Computed values

When a-Ti0.33(Si,Ge)0.67/Si0.5Ge0.5 interface model 3 with As_Ge in plane 2 (site 3, first shell of 1 Ge and 3 Si) is calculated with HSE06+SOC, the segregation energy with respect to a bulk site is -0.85 eV and the shift in the Schottky barrier for electrons is -0.615 eV.
We ran HSE06+SOC on a-Ni0.50Si0.50/Si (contact sample 1, dopant: B_Si, plane 2, site 1, NN: 4 Si) and found that its segregation energy with respect to a bulk site is -0.64 eV and its shift in the Schottky barrier for electrons is 0.244 eV.